Q: What does DFT-r2SCAN give for GaZn$_{2}$Cu [Pmmn]?
A: The unscreened plasma energy of free electrons is 7.56 eV, the least unscreened plasma energy over polarisations is 6.76 eV, the lowest plasmon is 13.67 eV, the plasmonic quality −ε1/ε2 at 633 nm is 0.42, the sunlight absorbed by an opaque piece is 24 % and the daylight through a 10 nm film is 10 %.

Q: What does DFT-r2SCAN give for GaNi$_{2}$Ba [R-3m]?
A: The unscreened plasma energy of free electrons is 3.84 eV, the least unscreened plasma energy over polarisations is 1.84 eV, the lowest plasmon is 10.49 eV, the plasmonic quality −ε1/ε2 at 633 nm is 0.12, the sunlight absorbed by an opaque piece is 43 % and the daylight through a 10 nm film is 35 %.

Q: What does r2SCAN+rVV10 give for LaSb$_{3}$ [C2/m]?
A: The unscreened plasma energy of free electrons is 4.11 eV, the least unscreened plasma energy over polarisations is 1.81 eV, the lowest plasmon is 14.37 eV, the sunlight absorbed by an opaque piece is 43 %, the daylight through a 10 nm film is 19 % and the width of hyperbolic range is 0.00 eV.

Task: estimate the DFT-r2SCAN result for CuCoSc$_{2}$C [P4/mmm].
Answer: unscreened plasma energy of free electrons 2.99 eV, lowest plasmon 14.45 eV, sunlight absorbed by an opaque piece 49 %, daylight through a 10 nm film 31 %, width of hyperbolic range 0.00 eV and mean interband ε2 from 800 to 2500 nm 27

Task: estimate the DFT-r2SCAN result for Al$_{4}$PtCo$_{3}$ [P4/mmm].
Answer: unscreened plasma energy of free electrons 4.48 eV, lowest plasmon 20.03 eV, sunlight absorbed by an opaque piece 46 %, daylight through a 10 nm film 34 % and mean interband ε2 from 800 to 2500 nm 23

Task: estimate the DFT-r2SCAN result for Ru$_{2}$Y$_{2}$Si$_{2}$B [C2/m].
Answer: unscreened plasma energy of free electrons 3.08 eV, least unscreened plasma energy over polarisations 2.07 eV, lowest plasmon 17.31 eV, sunlight absorbed by an opaque piece 53 %, daylight through a 10 nm film 29 % and width of hyperbolic range 0.00 eV

Task: estimate the DFT-r2SCAN result for RhPdGe [Pnma].
Answer: unscreened plasma energy of free electrons 3.72 eV, least unscreened plasma energy over polarisations 2.63 eV, lowest plasmon 18.74 eV, sunlight absorbed by an opaque piece 43 %, daylight through a 10 nm film 23 % and width of hyperbolic range 0.00 eV

Task: estimate the DFT-r2SCAN result for Pt$_{6}$PdHf [P4/mmm].
Answer: unscreened plasma energy of free electrons 5.28 eV, least unscreened plasma energy over polarisations 5.02 eV, sunlight absorbed by an opaque piece 34 %, daylight through a 10 nm film 14 %, width of hyperbolic range 0.00 eV and mean interband ε2 from 800 to 2500 nm 55

Task: estimate the DFT-r2SCAN result for La3Rh2Si4 [C2/m].
Answer: unscreened plasma energy of free electrons 3.07 eV, least unscreened plasma energy over polarisations 2.14 eV, lowest plasmon 14.20 eV, sunlight absorbed by an opaque piece 47 %, daylight through a 10 nm film 33 % and width of hyperbolic range 0.00 eV

Q: What does r2SCAN+rVV10 give for Y$_{4}$S$_{3}$ [R-3m]?
A: The unscreened plasma energy of free electrons is 2.56 eV, the least unscreened plasma energy over polarisations is 1.95 eV, the lowest plasmon is 17.15 eV, the plasmonic quality −ε1/ε2 at 633 nm is 1.1, the sunlight absorbed by an opaque piece is 35 % and the daylight through a 10 nm film is 52 %.

Task: estimate the DFT-r2SCAN result for Sc$_{4}$P$_{3}$Te [P6$_{3}$/mmc].
Answer: unscreened plasma energy of free electrons 2.69 eV, least unscreened plasma energy over polarisations 0.37 eV, lowest plasmon 17.48 eV, interband onset 0.45 eV, sunlight absorbed by an opaque piece 59 % and daylight through a 10 nm film 37 %

Q: What does DFT-r2SCAN give for NbTi$_{5}$C$_{5}$ [C2/m]?
A: The unscreened plasma energy of free electrons is 3.34 eV, the least unscreened plasma energy over polarisations is 3.21 eV, the lowest plasmon is 22.55 eV, the sunlight absorbed by an opaque piece is 48 %, the daylight through a 10 nm film is 29 % and the width of hyperbolic range is 0.00 eV.